DFT results

We ran LDA on Se substituting for N in ZnCN2 (C2) (1 in 16) (remark: doubtful: it includes the strain energy of another functional's geometry) and found that its substitutional energy is 3.13 eV.
When the V_Al⁰ defect (site 3 of 3) in In₃GaAl₃As₇ (Imm2) (relative to the pure elements, supercell of 28 atoms) is calculated with PET-MAD-S 1.6 (machine-learned potential), the formation energy is 4.18 eV.
We ran r²SCAN on Na substituting for Sr (12-fold site) in Ruddlesden–Popper Sr3Ti2O7 (I4/mmm) (1 in 6) and found that its substitutional energy is 5.04 eV.
When the (001) surface plane of TlCl (Fm-3m) (9.5 Å thick) is calculated with HSE, the valence band maximum below the vacuum level is 6.09 eV.